DFT results

When orthorhombic Ca2MgPAs (Cmc2_1) is calculated with PBEsol, the hole effective mass mh* harmonically averaged over directions is 1.567 m₀, the isotropic shear modulus μ (Hill approximation) is 31.90 GPa, the aggregate Young's modulus Y (VRH) is 78.92 GPa, the Poisson's ratio νH in the Hill approximation is 0.237, the polycrystalline longitudinal elastic wave velocity vl is 5.632 km/s and the isotropic aggregate VS is 3.307 km/s.
When tetragonal K2CdGeSe4 (I-42m) is calculated with HSE06, the V/N is 28.3 Å3/atom.
We ran LDA on P substituting for C in Y6In2C (Fm-3m) (1 in 4) and found that its near-Fermi-level density of states (DOS, window half-width ≈ 0.4 eV) is 0.705 states/eV per atom.
When Cu substituting for Al in alpha-Al2O3 (R-3c) (1 in 16) is calculated with PBEsol, the substitution energy is 7.21 eV.
We ran SOGGA on a neutral titanium monovacancy (V_Ti) (site 1 of 4) in monoclinic Ti5Nb3C4 (Cm) (periodic cell with 24 atoms) and found that its near-Fermi-level density of states (DOS, window half-width ≈ 0.4 eV) is 0.628 states/eV per atom.
We ran r2SCAN on barium on the calcium site (Ba_Ca) in rhombohedral Ca2PtNi3 (R-3m) (on 1 of 8 sublattice sites) and found that its unit cell dimension a is 5.123 angstrom, its unit-cell edge length c is 12.88 angstrom, its mean distance between the dopant and its 16 nearest neighbours is 3.125 angstrom and its volume change per atom is 2.246 %.
We ran HSE06 on neutral tin on the strontium site (Sn_Sr) (7-fold site) in orthorhombic Sr2SnS3Se (Ama2) (periodic cell with 28 atoms) and found that its calculated widest band gap in the vicinity of the Fermi level is 2.828 eV and its calculated energy of the lowest unoccupied state relative to the highest occupied state is 2.828 eV.
We ran vdW-DF-C09 on titanium on the copper site (Ti_Cu) in triclinic CuWO4 (on 1 of 4 sublattice sites) (remark: not the ground state) and found that its near-Fermi-level density of states (DOS, window half-width ≈ 0.4 eV) is 0.322 states/eV per atom, its DOS spin polarization near EF is -42.67 %, its M_tot per cell is 0.999 Bohr magnetons and its maximum site-projected spin moment is 0.281 Bohr magnetons.
When a neutral native arsenic interstitial (As_i) in monoclinic ordered AlP0.25As0.75 (Pm) (supercell size: 32 atoms, reference: pure elements) is calculated with MS-PBEl (remark: doubtful: it includes the strain energy of another functional's geometry), the formation energy E_f is 3.17 eV.
When the (10-11) surface plane of hexagonal Hf2S (P6_3/mmc) (film 8.4 angstroms in thickness) is calculated with r2SCAN, the WF is 4.12 eV.
We ran ωB97X on BaMnPtO6 (P312) and found that its maximum site-projected spin moment is 2.850 Bohr magnetons.
When a neutral indium monovacancy (V_In) in rhombohedral InAl3P3Sb (R3m) (periodic cell with 32 atoms) is calculated with r²SCAN+rVV10, the maximum site-projected spin moment is 0.370 Bohr magnetons.